Task: estimate the r2SCAN result for Sr6Si2O (P21/c).
Answer: EFG tensor eigenvalue Vzz for Si 1.43 ×10²¹ V/m², electric field gradient asymmetry η at the silicon nucleus 0.71, EFG tensor eigenvalue Vzz for O 0.88 ×10²¹ V/m², electric field gradient asymmetry η at the oxygen nucleus 0.95, size of the O NMR quadrupolar coupling CQ 0.547 MHz and max. NQR freq. (O) 0.146 MHz

Q: What does r2SCAN give for RbCu4S3 (P4/mmm, No. 123)?
A: The EFG tensor eigenvalue Vzz for Rb is -2.54 ×10²¹ V/m², the electric field gradient asymmetry η at the rubidium nucleus is 0.00, the size of the Rb NMR quadrupolar coupling CQ is 8.20 MHz, the max. NQR freq. (Rb) is 4.10 MHz, the EFG tensor eigenvalue Vzz for Cu is -4.19 ×10²¹ V/m² and the electric field gradient asymmetry η at the copper nucleus is 0.21.

Q: What does r2SCAN give for BaSr(SeO3)2 (R-3, No. 148)?
A: The EFG tensor eigenvalue Vzz for Ba is 2.68 ×10²¹ V/m², the electric field gradient asymmetry η at the barium nucleus is 0.00, the size of the Ba NMR quadrupolar coupling CQ is 15.3 MHz, the max. NQR freq. (Ba) is 7.65 MHz, the EFG tensor eigenvalue Vzz for Sr is -0.48 ×10²¹ V/m² and the electric field gradient asymmetry η at the strontium nucleus is 0.00.

Task: estimate the r2SCAN result for Hf2Ni2Be15 (R-3m).
Answer: EFG tensor eigenvalue Vzz for Hf -10.6 ×10²¹ V/m², electric field gradient asymmetry η at the hafnium nucleus 0.00, size of the Hf NMR quadrupolar coupling CQ 862 MHz, max. NQR freq. (Hf) 185 MHz, EFG tensor eigenvalue Vzz for Ni -3.53 ×10²¹ V/m² and electric field gradient asymmetry η at the nickel nucleus 0.00

Q: What does r2SCAN give for Sc4SeS3 (Pm-3m, No. 221)?
A: The EFG tensor eigenvalue Vzz for Se is 0.00 ×10²¹ V/m² and the EFG tensor eigenvalue Vzz for S is 0.02 ×10²¹ V/m².

Q: What does r2SCAN give for CaFeRuAs2 (I-4m2, No. 119)?
A: The EFG tensor eigenvalue Vzz for Ru is 3.31 ×10²¹ V/m², the electric field gradient asymmetry η at the ruthenium nucleus is 0.11, the size of the Ru NMR quadrupolar coupling CQ is 36.9 MHz, the max. NQR freq. (Ru) is 11.0 MHz, the EFG tensor eigenvalue Vzz for As is -3.00 ×10²¹ V/m² and the electric field gradient asymmetry η at the arsenic nucleus is 0.90.

Task: estimate the r2SCAN+rVV10 result for Y6RhTe2 (P-62m, No. 189).
Answer: EFG tensor eigenvalue Vzz for Rh 11.6 ×10²¹ V/m², electric field gradient asymmetry η at the rhodium nucleus 0.00, EFG tensor eigenvalue Vzz for Te -8.65 ×10²¹ V/m² and electric field gradient asymmetry η at the tellurium nucleus 0.00

Q: What does r2SCAN give for FeCoRh6 (P4/mmm, No. 123)?
A: The EFG tensor eigenvalue Vzz for Fe is -0.61 ×10²¹ V/m², the electric field gradient asymmetry η at the iron nucleus is 0.00, the EFG tensor eigenvalue Vzz for Co is 0.99 ×10²¹ V/m², the electric field gradient asymmetry η at the cobalt nucleus is 0.00, the size of the Co NMR quadrupolar coupling CQ is 10.0 MHz and the max. NQR freq. (Co) is 2.15 MHz.

Task: estimate the r2SCAN result for RhAu2Zn (P4/mmm).
Answer: EFG tensor eigenvalue Vzz for Rh -2.73 ×10²¹ V/m², electric field gradient asymmetry η at the rhodium nucleus 0.00, EFG tensor eigenvalue Vzz for Zn 2.61 ×10²¹ V/m², electric field gradient asymmetry η at the zinc nucleus 0.00, size of the Zn NMR quadrupolar coupling CQ 7.69 MHz and max. NQR freq. (Zn) 2.31 MHz

Task: estimate the r2SCAN result for PdHf3S6 (R-3, No. 148).
Answer: EFG tensor eigenvalue Vzz for S 3.44 ×10²¹ V/m², electric field gradient asymmetry η at the sulfur nucleus 0.24, size of the S NMR quadrupolar coupling CQ 5.78 MHz and max. NQR freq. (S) 2.92 MHz

Q: What does r2SCAN+rVV10 give for SnAsN (P21/c)?
A: The EFG tensor eigenvalue Vzz for N is -11.3 ×10²¹ V/m², the electric field gradient asymmetry η at the nitrogen nucleus is 0.01, the size of the N NMR quadrupolar coupling CQ is 5.60 MHz and the max. NQR freq. (N) is 4.21 MHz.

Task: estimate the r2SCAN result for HgScPuO6 (P-31c, No. 163).
Answer: EFG tensor eigenvalue Vzz for Sc 2.60 ×10²¹ V/m², electric field gradient asymmetry η at the scandium nucleus 0.00, size of the Sc NMR quadrupolar coupling CQ 13.8 MHz, max. NQR freq. (Sc) 2.97 MHz, EFG tensor eigenvalue Vzz for O 5.08 ×10²¹ V/m² and electric field gradient asymmetry η at the oxygen nucleus 0.64

Q: What does r2SCAN give for Y2MgCu (Cmcm)?
A: The EFG tensor eigenvalue Vzz for Y is -1.87 ×10²¹ V/m², the electric field gradient asymmetry η at the yttrium nucleus is 0.19, the EFG tensor eigenvalue Vzz for Mg is -0.15 ×10²¹ V/m², the electric field gradient asymmetry η at the magnesium nucleus is 0.15, the size of the Mg NMR quadrupolar coupling CQ is 0.719 MHz and the max. NQR freq. (Mg) is 0.215 MHz.

Task: estimate the r2SCAN+rVV10 result for Au2IBr (P2/c, No. 13).
Answer: EFG tensor eigenvalue Vzz for I -58.1 ×10²¹ V/m², electric field gradient asymmetry η at the iodine nucleus 0.51, size of the I NMR quadrupolar coupling CQ 967 MHz, max. NQR freq. (I) 277 MHz, EFG tensor eigenvalue Vzz for Br -37.2 ×10²¹ V/m² and electric field gradient asymmetry η at the bromine nucleus 0.66

Q: What does r2SCAN give for Tl2Ba2O5 (Pnma)?
A: The EFG tensor eigenvalue Vzz for Ba is 7.12 ×10²¹ V/m², the electric field gradient asymmetry η at the barium nucleus is 0.23, the size of the Ba NMR quadrupolar coupling CQ is 40.6 MHz and the max. NQR freq. (Ba) is 20.5 MHz.

Task: estimate the r2SCAN result for LaCeSi (I4/mmm, No. 139).
Answer: EFG tensor eigenvalue Vzz for La 5.64 ×10²¹ V/m², electric field gradient asymmetry η at the lanthanum nucleus 0.00, size of the La NMR quadrupolar coupling CQ 28.1 MHz, max. NQR freq. (La) 6.02 MHz, EFG tensor eigenvalue Vzz for Si -0.18 ×10²¹ V/m² and electric field gradient asymmetry η at the silicon nucleus 0.00

Task: estimate the r2SCAN+rVV10 result for CsK3ZnBi2 (P63/mmc, No. 194).
Answer: EFG tensor eigenvalue Vzz for Cs 0.62 ×10²¹ V/m², electric field gradient asymmetry η at the cesium nucleus 0.00, size of the Cs NMR quadrupolar coupling CQ 0.051 MHz, max. NQR freq. (Cs) 0.011 MHz, EFG tensor eigenvalue Vzz for Zn -14.4 ×10²¹ V/m² and electric field gradient asymmetry η at the zinc nucleus 0.00

Q: What does r2SCAN give for CaY3Si8 (P-4m2, No. 115)?
A: The EFG tensor eigenvalue Vzz for Ca is -0.31 ×10²¹ V/m², the electric field gradient asymmetry η at the calcium nucleus is 0.00, the size of the Ca NMR quadrupolar coupling CQ is 0.303 MHz and the max. NQR freq. (Ca) is 0.065 MHz.

Task: estimate the r2SCAN+rVV10 result for CsPbGaSe3 (Cmcm).
Answer: EFG tensor eigenvalue Vzz for Cs 4.40 ×10²¹ V/m², electric field gradient asymmetry η at the cesium nucleus 0.72, size of the Cs NMR quadrupolar coupling CQ 0.365 MHz, max. NQR freq. (Cs) 0.074 MHz, EFG tensor eigenvalue Vzz for Pb 10.8 ×10²¹ V/m² and electric field gradient asymmetry η at the lead nucleus 0.10

Task: estimate the r2SCAN result for Y6SiS4 (Cmcm).
Answer: EFG tensor eigenvalue Vzz for Si -3.19 ×10²¹ V/m² and electric field gradient asymmetry η at the silicon nucleus 0.89

Q: What does r2SCAN+rVV10 give for BiKrF7 (P21/c, No. 14)?
A: The EFG tensor eigenvalue Vzz for Bi is 23.1 ×10²¹ V/m², the electric field gradient asymmetry η at the bismuth nucleus is 0.18, the size of the Bi NMR quadrupolar coupling CQ is 236 MHz, the max. NQR freq. (Bi) is 39.2 MHz, the EFG tensor eigenvalue Vzz for Kr is 168 ×10²¹ V/m² and the electric field gradient asymmetry η at the krypton nucleus is 0.01.

Q: What does r2SCAN give for BeInPO4 (Pna21, No. 33)?
A: The EFG tensor eigenvalue Vzz for Be is -0.082 ×10²¹ V/m², the electric field gradient asymmetry η at the beryllium nucleus is 0.59, the size of the Be NMR quadrupolar coupling CQ is 0.105 MHz, the max. NQR freq. (Be) is 0.055 MHz, the EFG tensor eigenvalue Vzz for In is -7.76 ×10²¹ V/m² and the electric field gradient asymmetry η at the indium nucleus is 0.62.

Q: What does r2SCAN give for CoNi2 (I4/mmm, No. 139)?
A: The EFG tensor eigenvalue Vzz for Co is -1.39 ×10²¹ V/m², the electric field gradient asymmetry η at the cobalt nucleus is 0.00, the size of the Co NMR quadrupolar coupling CQ is 14.1 MHz, the max. NQR freq. (Co) is 3.02 MHz, the EFG tensor eigenvalue Vzz for Ni is -0.55 ×10²¹ V/m² and the electric field gradient asymmetry η at the nickel nucleus is 0.00.

Task: estimate the r2SCAN+rVV10 result for NaCe3Se4 (Pm-3m).
Answer: EFG tensor eigenvalue Vzz for Na 0.00 ×10²¹ V/m²

Q: What does r2SCAN give for SrRu2Ga2C (P4/mmm, No. 123)?
A: The EFG tensor eigenvalue Vzz for Sr is -4.18 ×10²¹ V/m², the electric field gradient asymmetry η at the strontium nucleus is 0.00, the size of the Sr NMR quadrupolar coupling CQ is 30.9 MHz, the max. NQR freq. (Sr) is 5.14 MHz, the EFG tensor eigenvalue Vzz for Ru is -4.72 ×10²¹ V/m² and the electric field gradient asymmetry η at the ruthenium nucleus is 0.70.

Q: What does r2SCAN give for NiRh5Zn6 (Immm)?
A: The EFG tensor eigenvalue Vzz for Ni is 0.60 ×10²¹ V/m², the electric field gradient asymmetry η at the nickel nucleus is 0.71, the size of the Ni NMR quadrupolar coupling CQ is 2.35 MHz and the max. NQR freq. (Ni) is 1.27 MHz.

Q: What does r2SCAN+rVV10 give for Ta2S8At (I422)?
A: The EFG tensor eigenvalue Vzz for At is -45.4 ×10²¹ V/m² and the electric field gradient asymmetry η at the astatine nucleus is 0.00.

Task: estimate the r2SCAN result for HfTi2Pd9 (P4/mmm, No. 123).
Answer: EFG tensor eigenvalue Vzz for Hf -0.52 ×10²¹ V/m², electric field gradient asymmetry η at the hafnium nucleus 0.00, size of the Hf NMR quadrupolar coupling CQ 42.3 MHz, max. NQR freq. (Hf) 9.07 MHz, EFG tensor eigenvalue Vzz for Ti 0.41 ×10²¹ V/m² and electric field gradient asymmetry η at the titanium nucleus 0.00

Q: What does r2SCAN give for Ca6Mg23 (Fm-3m)?
A: The EFG tensor eigenvalue Vzz for Ca is 1.46 ×10²¹ V/m², the electric field gradient asymmetry η at the calcium nucleus is 0.00, the size of the Ca NMR quadrupolar coupling CQ is 1.44 MHz and the max. NQR freq. (Ca) is 0.308 MHz.

Q: What does r2SCAN give for Sc8ZnGa2 (C2/m, No. 12)?
A: The EFG tensor eigenvalue Vzz for Zn is 1.23 ×10²¹ V/m², the electric field gradient asymmetry η at the zinc nucleus is 0.90, the size of the Zn NMR quadrupolar coupling CQ is 3.62 MHz, the max. NQR freq. (Zn) is 0.973 MHz, the EFG tensor eigenvalue Vzz for Ga is 3.20 ×10²¹ V/m² and the electric field gradient asymmetry η at the gallium nucleus is 0.89.

Q: What does r2SCAN+U give for BaSr2CuF8 (P-1)?
A: The EFG tensor eigenvalue Vzz for Ba is 8.00 ×10²¹ V/m², the electric field gradient asymmetry η at the barium nucleus is 0.47, the size of the Ba NMR quadrupolar coupling CQ is 45.6 MHz, the max. NQR freq. (Ba) is 23.7 MHz, the EFG tensor eigenvalue Vzz for Sr is -4.01 ×10²¹ V/m² and the electric field gradient asymmetry η at the strontium nucleus is 0.34.

Task: estimate the r2SCAN result for Cr2IrC (P63/mmc, No. 194).
Answer: EFG tensor eigenvalue Vzz for Cr 1.06 ×10²¹ V/m², electric field gradient asymmetry η at the chromium nucleus 0.53, size of the Cr NMR quadrupolar coupling CQ 3.85 MHz, max. NQR freq. (Cr) 2.01 MHz, EFG tensor eigenvalue Vzz for C 0.46 ×10²¹ V/m² and electric field gradient asymmetry η at the carbon nucleus 0.39